Computed values

When LaScPd2InGa (Cm, #8) is calculated with r2SCAN-L (remark: doubtful: the average over energy may be far from the value at the Fermi level itself, and can even change the other way), the average DOS within approximately ±0.4 eV of the Fermi level is 0.709 states/eV per atom.
We ran SevenNet-0 (machine-learned potential) on FeAu7 (I4/mmm, #139) and found that its atomic volume is 17.4 Å³ per atom.
When GeBi2S2Te2 (Pmm2) (at 2 GPa) is calculated with optB88-vdW (remark: doubtful: so small a gap may close between the k-points), the computed energy band gap is 0.08 eV.
We ran PET-OMat-S (machine-learned potential) on HfMoS3Te (P3m1, #156) (remark: doubtful: it includes the strain energy of another functional's geometry) and found that its heat of formation is -0.78 eV/atom.
When C7H5NS5 (P-1, #2) is calculated with r2SCAN+D3(BJ), the heat of formation is 0.08 eV/atom.
When TaCoNiAl (F-43m) is calculated with EAM (force field), the atomic volume is 13.7 Å³ per atom.
We ran PBEsol+DMFT on FeAuSb4 (P2/m, #10) (+3% isotropic strain within the (001) plane) and found that its largest lasting magnetic moment of any d shell in the paramagnetic regime is 0.578 μB, its maximum equal-time d-shell moment is 1.743 μB and its quasiparticle mass enhancement is 1.445.
We ran HSE06 on V4Co5Sb5 (I-4, #82) and found that its computed minimum vertical band gap is 1.732 eV.
When CH3N3O2S (P-1, #2) (+3% strain along [001], no Poisson relaxation) is calculated with r2SCAN+rVV10, the me* is 4.90 m₀.
When NbHf2Te3SSe2 (Cm, #8) is calculated with r2SCAN+D3(BJ), the average DOS within approximately ±0.2 eV of the Fermi level is 0.417 states/eV per atom, the Hill-averaged shear modulus GH is 21.00 GPa, the Young's modulus E in the Hill approximation is 51.36 GPa and the ν_VRH is 0.223.
We ran r2SCANh on In6P3AsSb2 (P3m1, #156) (remark: doubtful: the run may have ended in a false, metastable or unconverged electronic or spin state) and found that its computed energy band gap is 0.22 eV.
We ran PET-OMat-S (machine-learned potential) on Cr4Cu2CN (Pmm2, #25) (uniaxially strained by +1.5% along [001]) and found that its atomic volume is 10.9 Å³ per atom.
When La2Pd4Ga3Si (P-4m2) is calculated with optB86b-vdW (remark: doubtful), the average DOS within approximately ±0.2 eV of the Fermi level is 0.570 states/eV per atom.
When Pt5Cu (P4/mmm, #123) is calculated with PBEsol, the atomic volume is 14.4 Å³ per atom.
When LaCuPb (P6_3mc, #186) (+1.5% isotropic strain within the (10-10) plane) is calculated with vdW-DF2, the average DOS within approximately ±0.2 eV of the Fermi level is 0.249 states/eV per atom.
We ran MACE-MPA-0 (machine-learned potential) on NiAg (Pmma) and found that its B0 is 114 GPa.
We ran r2SCAN on ZrFe2Ge (Fm-3m, #225) and found that its heat of formation is -0.14 eV/atom.
When AgC4As3 (Ima2, #46) is calculated with rev-vdW-DF2, the average DOS within approximately ±0.4 eV of the Fermi level is 0.260 states/eV per atom.
We ran r2SCAN on ScSbS2 (C2/c, #15) and found that its average of the 2 shortest interatomic distances from the Sb site is 2.704 Å.
We ran vdW-DF2 on Pt5Ni3 (P4/mmm, #123) (non-spin-polarized) and found that its average DOS within approximately ±0.4 eV of the Fermi level is 1.685 states/eV per atom.
We ran MACE-MPA-0 (machine-learned potential) on Nb2S5 (C2/m, #12) and found that its frequency of the lowest Γ-point optical mode (negative values denote imaginary frequencies) is -112.7 cm-1.
When NaLiHfTeO6 (R3, #146) is calculated with HSE06, the heat of formation is -2.17 eV/atom.
When W4Se5O3 (Cm, #8) is calculated with PET-MAD-S 1.6+D3(BJ) (machine-learned potential), the frequency of the lowest Γ-point optical mode (negative values denote imaginary frequencies) is 13.26 cm-1.
We ran r2SCAN on Sr2Ni4Mg3Zn3 (P6/mmm, #191) and found that its heat of formation is -0.09 eV/atom.